At the r2SCAN+rVV10 level, an N atom (bonded to 2 C and Si) of intact adsorbed SiH3(NiPr2) on fluorinated (1̄11) face of monoclinic-phase HfO₂ carrying 18.3 fluorine atoms per square nanometer (at a coverage of 0.76/nm²) (remark: the surface is metastable, as it has a lower form; a bond of the surface opens) shows a length of the N–C bond of 1.48 angstrom, a length of the N–Si bond of 1.68 angstrom and a height relative to the topmost heavy atom of the surface before adsorption of 2.4 angstrom.